Formula & Symmetry & System & measured & Method & Result \\
\hline
monoclinic B2 Mo1 O6 & Cm & - & - & r2SCAN & B$_0$ 30 GPa \\
InC2 & P21/m & - & - & r2SCAN+rVV10 & mean atomic volume 17 A^3/atom \\
Ba2AgAu6 & C2 & - & - & r2SCAN & mass per unit volume 11.74 g/cc; energy relative to competing phases 17 meV per atom; E$_{coh}$ 3.62 eV atom⁻¹; total DOS at the Fermi energy 0.25 per eV per atom \\
tetragonal Ba3 F1 Nb4 O14 Ru1 & P4bm & (110) facet & - & r2SCAN & γ$_{surf}$ 1.1 J/m2 \\
monoclinic O3 Zr5 & C2/m & - & - & r2SCAN & formation energy per atom -2.1 eV atom⁻¹ \\
monoclinic Li8 Mn3 O15 Sn4 & C2/m & - & - & r2SCAN+U & formation energy per atom -2.1 eV atom⁻¹ \\
triclinic O1 Te1 Zn2 & P1 & - & - & the learned potential PET-MAD, at its own relaxed structure and not DFT's & MLIP-relaxed volume 20.23 A^3/atom; formation energy from a machine learning potential at its own optimized geometries -1.045 eV atom⁻¹; formation energy with respect to competing phases, with relaxations and energies from the same ML interatomic potential 83 meV per atom \\
orthorhombic ordered K$_{0.5}$Li$_{1.5}$HgO$_2$ & Amm2 & - & - & a learned potential, on a structure that the potential relaxed and DFT didn't & volume of the MLFF-optimized structure without DFT optimization 16.06 A^3/atom; energy of formation ΔE$_f$ from a machine-learned interatomic potential at the geometry optimized with that potential rather than DFT -1.413 eV atom⁻¹; ΔE$_{MLIP}$ vs. competing phases (MLIP-relaxed, not DFT-relaxed) 53 meV per atom \\
tetragonal F2 Mn2 O1 Se2 Sr2 & I4/mmm & (118) facet & - & r2SCAN & γ$_{surf}$ 0.7 J/m2 \\
triclinic Fe2 O5 V1 & P-1 & - & - & r2SCAN+U & mean atomic volume 12 A^3/atom \\
rhombohedral perovskite LaCuO$_3$ & - & double counting: following, kelvin: 600 & - & r2SCAN+DMFT at 600 K & relative DMFT spectral weight of the magnetic ions at the poorer gap edge (taken as 0 for no gap or a gap set by a wide band) 0.00 % \\
Sc2S3 & R-3m & - & Sc2S3 (Fddd): formation enthalpy -1171.5 kJ/mol (298 K) & r2SCAN+rVV10 & formation energy per atom -2.1 eV atom⁻¹ \\
orthorhombic Ba1 O4 Ti2 & Immm & - & - & r2SCAN+U & mean atomic volume 13 A^3/atom \\
trigonal Al1 C1 Hf1 & P3 & - & - & r2SCAN & formation energy per atom -0.7 eV atom⁻¹ \\
MnFe6In3GaTiO18 & Pnn2 & - & - & r2SCAN+U & B$_0$ 187 GPa \\
trigonal F3 Sc1 & P3$_1$21 & - & F3 Sc1 (ReO3 type, Pm-3m): formation enthalpy -1585.3 kJ/mol (298 K) & r2SCAN & formation energy per atom -4.1 eV atom⁻¹ \\